Calculated properties

HSE06 hybrid DFT run on bixbyite In2O3 in Ia-3, cubic, Ga-F pair (Ga_In–F_i), charge 0, spin 1/2, on the In site with 6 O at a mean 2.18 Å, about C1 symmetry, nucleus: Ga with 6 O at 1.93 to 2.12 Å, part of the defect, 1.95 Å from the atom with the most spin (remark: the isotropic part lacks core polarization) finished: principal ⁶⁹Ga hyperfine value (smallest in size) = -88.5 MHz, principal ⁶⁹Ga hyperfine value (middle in size) = -89.5 MHz, principal ⁶⁹Ga hyperfine value (largest in size) = -92.2 MHz